Within PBE0, Sc5Re2O12 in C2/m is found to have a volume of 11.3 A^3/atom. Rb3Li2SiAs3 in C2/m was studied in HSE06+D3, where its volume equals 24.3 A^3/atom. Within DFT-r2SCAN, Ir15In3Sn4B8 in P-62m is found to have a volume of 14.7 A^3/atom. Ni3Pd in Pmma was studied in DFT-r2SCAN, where its volume equals 11.7 A^3/atom. Within r²SCAN+rVV10, K2(SH)(SeH) in Pm is found to have a volume of 23.7 A^3/atom. Pt2Nb7N6 in R3m was studied in DFT-r2SCAN, where its volume equals 12.0 A^3/atom. YSb3Si4As16Te12 in P1 was studied in DFT-r2SCAN, where its volume equals 32.8 A^3/atom. Within r²SCAN+rVV10, Ag2CdGeS4 in I-4 is found to have a volume of 22.7 A^3/atom.